Computed values

| formula | space group | system | functional | remark | result | experiment |
|---|---|---|---|---|---|---|
| HfSiC<sub>2</sub> | P3m1 | - | PET-OMat-S (machine-learned potential) | without LO-TO splitting | highest optical phonon frequency at Γ 855 1/cm | - |
| In<sub>6</sub>TeS<sub>2</sub>Se<sub>3</sub> | - | freestanding sheet | LDA | - | ionization energy 6.03 eV | - |
| Hf<sub>3</sub>Si<sub>3</sub>N<sub>8</sub> | R3 | with the lattice vectors of Hf<sub>3</sub>Ge<sub>3</sub>N<sub>8</sub> | PBEsol | - | lowest optical phonon frequency at Γ (imaginary shown as negative) 86.75 1/cm; mean electronic dielectric constant ε<sub>∞</sub> 6.476; long-wavelength refractive index n<sub>∞</sub> averaged over polarisation directions 2.545; refractive index difference n<sub>e</sub> − n<sub>o</sub> -0.131 | - |
| GeSc2Se2Te2 | Imm2 | - | PBEsol | doubtful: the gap is so narrow that the bands may be inverted | direction-averaged hole mass m<sub>h</sub> (harmonic mean) 0.247 m_e | - |
| In<sub>2</sub>NP | P3m1 | uniaxial [1-100] strain of +1.6%, laterally clamped | PBEsol | - | ⟨d<sub>NN</sub>⟩ 2.273 Å; shortest P–neighbor distance in the first coordination shell 2.465 Å; distance from P to its farthest first-shell neighbor 2.561 Å | - |
| Al<sub>2</sub>PAs | P3m1 | +1.5% (0001) biaxial strain | MACE-MPA-0+D3(BJ) (machine-learned potential) | - | volume per atom 21.8 Å³ per atom | - |
| spinel Si<sub>3</sub>N<sub>4</sub> | - | - | GFN1-xTB (tight binding) | - | electron effective mass m* 1.05 m_e | Si3N4 (amorphous): electron mass 0.5 m_e (film, approximate value) |
| Cu<sub>2</sub>AgCo | Pmm2 | -1.6% uniaxial strain parallel to [001] | PET-OMat-S (machine-learned potential) | - | volume per atom 13.2 Å³ per atom | - |